{"compound": "BaSrFeO4", "space_group": "Cmcm", "system": "neutral H interstitial, 28-atom cell", "method": "PBEsol+DMFT", "largest paramagnetic-state d-shell local moment at long times [μ_B]": 4.405, "largest instantaneous d-shell moment m_inst [μ_B]": 4.470}
{"compound": "KCuHfS₃", "space_group": "Cmcm", "system": "substitutional niobium impurity at the hafnium site, 1 of 6 replaced", "method": "PBEsol+DMFT", "largest paramagnetic-state d-shell local moment at long times [μ_B]": 0.872, "largest instantaneous d-shell moment m_inst [μ_B]": 1.744}
{"compound": "ZrTi4Co", "space_group": "P4/mmm", "system": "(110) surface, 4.2 Å film", "method": "PBEsol+DMFT", "largest paramagnetic-state d-shell local moment at long times [μ_B]": 0.176, "largest instantaneous d-shell moment m_inst [μ_B]": 1.685, "quasiparticle mass renormalization": 1.200}
{"compound": "TaCrGaC", "space_group": "P-6m2", "system": "substitutional zirconium impurity at the tantalum site, 1 of 8 replaced", "method": "PBEsol+DMFT", "largest paramagnetic-state d-shell local moment at long times [μ_B]": 0.735, "largest instantaneous d-shell moment m_inst [μ_B]": 2.111}
{"compound": "CrCoP", "space_group": "Pnma", "method": "PBEsol+DMFT", "largest paramagnetic-state d-shell local moment at long times [μ_B]": 1.269, "largest instantaneous d-shell moment m_inst [μ_B]": 2.320, "quasiparticle mass renormalization": 2.307}
{"compound": "MgTi2C", "space_group": "R-3m", "method": "PBEsol+DMFT", "largest paramagnetic-state d-shell local moment at long times [μ_B]": 0.074, "largest instantaneous d-shell moment m_inst [μ_B]": 1.588, "quasiparticle mass renormalization": 1.105}
{"compound": "MgO", "space_group": "Fm-3m", "system": "Nb substituting for Mg, 12.5% Nb", "method": "PBEsol+DMFT", "largest paramagnetic-state d-shell local moment at long times [μ_B]": 2.773, "largest instantaneous d-shell moment m_inst [μ_B]": 2.898}
{"compound": "RhBiSe(001) slab", "space_group": "P2₁3", "system": "9.4 Å thick layer", "method": "PBEsol+DMFT", "largest paramagnetic-state d-shell local moment at long times [μ_B]": 0.037, "largest instantaneous d-shell moment m_inst [μ_B]": 1.195}
{"compound": "FePt₅(10-10) slab", "space_group": "P-62m", "system": "16.5 Å thick layer", "method": "PBEsol+DMFT", "largest paramagnetic-state d-shell local moment at long times [μ_B]": 2.992, "largest instantaneous d-shell moment m_inst [μ_B]": 3.118}
{"compound": "Cs₂MnSnTe₄(001) slab", "space_group": "Fddd", "system": "6.3 Å thick layer", "method": "PBEsol+DMFT", "largest paramagnetic-state d-shell local moment at long times [μ_B]": 4.764, "largest instantaneous d-shell moment m_inst [μ_B]": 4.790}
{"compound": "Fe4Co4Ni5", "space_group": "I4/m", "system": "(100) surface, 4.5 Å film", "method": "PBEsol+DMFT", "largest paramagnetic-state d-shell local moment at long times [μ_B]": 2.826, "largest instantaneous d-shell moment m_inst [μ_B]": 2.931}
{"compound": "RhAsTe", "space_group": "P213", "method": "PBEsol+DMFT", "largest paramagnetic-state d-shell local moment at long times [μ_B]": 0.000, "largest instantaneous d-shell moment m_inst [μ_B]": 1.160}
{"compound": "elpasolite Rb₂NaTiF₆", "method": "PBEsol+DMFT", "largest paramagnetic-state d-shell local moment at long times [μ_B]": 0.975, "largest instantaneous d-shell moment m_inst [μ_B]": 1.212}
{"compound": "Mn₃Al₂B₂", "space_group": "Cmmm", "method": "PBEsol+DMFT", "largest paramagnetic-state d-shell local moment at long times [μ_B]": 1.678, "largest instantaneous d-shell moment m_inst [μ_B]": 2.379}
{"compound": "CdCo₂F₆", "space_group": "P-31m", "method": "PBEsol+DMFT", "largest paramagnetic-state d-shell local moment at long times [μ_B]": 2.930, "largest instantaneous d-shell moment m_inst [μ_B]": 2.942}
{"compound": "D019 Fe3Ga", "space_group": "P63/mmc", "system": "Ru substituting for Fe, 1 in 18", "method": "PBEsol+DMFT", "largest paramagnetic-state d-shell local moment at long times [μ_B]": 1.619, "largest instantaneous d-shell moment m_inst [μ_B]": 2.245}
{"compound": "RuAl₂(101) slab", "space_group": "I4/mmm", "system": "5.9 Å thick layer", "method": "PBEsol+DMFT", "largest paramagnetic-state d-shell local moment at long times [μ_B]": 0.035, "largest instantaneous d-shell moment m_inst [μ_B]": 1.399, "quasiparticle mass renormalization": 1.088}
{"compound": "ZrFe₃B₂", "space_group": "P6/mmm", "system": "substitutional sulfur impurity at the boron site, 1 of 12 replaced", "method": "PBEsol+DMFT", "largest paramagnetic-state d-shell local moment at long times [μ_B]": 0.522, "largest instantaneous d-shell moment m_inst [μ_B]": 1.795}
{"compound": "Ba₂SrFe₃O₉", "space_group": "P-3m1", "method": "PBEsol+DMFT", "largest paramagnetic-state d-shell local moment at long times [μ_B]": 3.823, "largest instantaneous d-shell moment m_inst [μ_B]": 3.977}
{"compound": "Mn₂Ga₂Ge(10-10) slab", "space_group": "P-3m1", "system": "7.1 Å thick layer", "method": "PBEsol+DMFT", "largest paramagnetic-state d-shell local moment at long times [μ_B]": 3.277, "largest instantaneous d-shell moment m_inst [μ_B]": 3.461}
{"compound": "PrNiGe2", "space_group": "Cmcm", "method": "PBEsol+DMFT", "largest paramagnetic-state d-shell local moment at long times [μ_B]": 0.046, "largest instantaneous d-shell moment m_inst [μ_B]": 0.984, "quasiparticle mass renormalization": 1.097}
{"compound": "Ir₅RhAl₆(010) slab", "space_group": "Cmmm", "system": "19.0 Å thick layer", "method": "PBEsol+DMFT", "largest paramagnetic-state d-shell local moment at long times [μ_B]": 0.074, "largest instantaneous d-shell moment m_inst [μ_B]": 1.120, "quasiparticle mass renormalization": 1.020}
{"compound": "BaMn₃As₃(0001) slab", "space_group": "P6₃/m", "system": "10.2 Å thick layer", "method": "PBEsol+DMFT", "largest paramagnetic-state d-shell local moment at long times [μ_B]": 1.153, "largest instantaneous d-shell moment m_inst [μ_B]": 2.276, "quasiparticle mass renormalization": 2.234}
{"compound": "ordered TiSi₀.₇₅Ge₀.₂₅", "space_group": "P2/m", "method": "PBEsol+DMFT", "largest paramagnetic-state d-shell local moment at long times [μ_B]": 0.115, "largest instantaneous d-shell moment m_inst [μ_B]": 1.619}
{"compound": "Nb₄VC₂N₃", "space_group": "P3m1", "method": "PBEsol+DMFT", "largest paramagnetic-state d-shell local moment at long times [μ_B]": 0.216, "largest instantaneous d-shell moment m_inst [μ_B]": 1.744}
{"compound": "Ta₂TiO₆", "space_group": "P4₂/mnm", "system": "neutral tantalum antisite on the titanium site, 36-atom supercell", "method": "PBEsol+DMFT", "largest paramagnetic-state d-shell local moment at long times [μ_B]": 0.950, "largest instantaneous d-shell moment m_inst [μ_B]": 1.391}
{"compound": "NbPd₂", "space_group": "Immm", "system": "substitutional manganese impurity at the palladium site, 10% Mn doping", "method": "PBEsol+DMFT", "largest paramagnetic-state d-shell local moment at long times [μ_B]": 3.465, "largest instantaneous d-shell moment m_inst [μ_B]": 3.639}
{"compound": "Co3CuS8", "space_group": "R-3", "system": "Se substituting for S (next to 3 Co and 1 S), 1 in 16", "method": "PBEsol+DMFT", "largest paramagnetic-state d-shell local moment at long times [μ_B]": 0.589, "largest instantaneous d-shell moment m_inst [μ_B]": 1.468}
{"compound": "FeCo4Pt", "space_group": "P6/mmm", "system": "(10-10) surface, 3.5 Å film", "method": "PBEsol+DMFT", "largest paramagnetic-state d-shell local moment at long times [μ_B]": 2.669, "largest instantaneous d-shell moment m_inst [μ_B]": 2.847}
{"compound": "MgY₂Rh", "space_group": "P4/mmm", "system": "neutral helium interstitial defect, 32-atom supercell", "method": "PBEsol+DMFT", "largest paramagnetic-state d-shell local moment at long times [μ_B]": 0.084, "largest instantaneous d-shell moment m_inst [μ_B]": 1.194}
{"compound": "Tb2Fe2CSi2", "space_group": "C2/m", "method": "PBEsol+DMFT", "largest paramagnetic-state d-shell local moment at long times [μ_B]": 0.131, "largest instantaneous d-shell moment m_inst [μ_B]": 1.698, "quasiparticle mass renormalization": 1.177}
{"compound": "Fe₃As(111) slab", "space_group": "Pm-3m", "system": "4.1 Å thick layer", "method": "PBEsol+DMFT", "largest paramagnetic-state d-shell local moment at long times [μ_B]": 1.948, "largest instantaneous d-shell moment m_inst [μ_B]": 2.432, "quasiparticle mass renormalization": 4.679}